PET-OMat-S (machine-learned potential) run on ScHf2Fe9 [R-3m], under uniaxial strain of -4.5% in the [0001] direction finished: V/N = 13.2 Å³ per atom
r²SCAN run on Sr2WO4 [I4/mmm], (100) biaxial strain, ε = +1% finished: electronic DOS in a window of about ±0.2 eV centered on the Fermi energy = 0.304 states/eV per atom, energy relative to the unstrained structure = 1.834 meV per atom, average in-plane stress (tensile positive) = 2.222 GPa
RPA@r2SCAN run on NbIr2 [P6/mmm] finished: enthalpy of formation = -0.30 eV atom⁻¹
HSE run on cesium vanadium trichloride (CsVCl3) [P6_3/mmc], (0001) biaxial strain, ε = +1% (remark: doubtful: the run may have ended in a false, metastable or unconverged electronic or spin state) finished: net magnetic moment μ = 0.50 Bohr magnetons per atom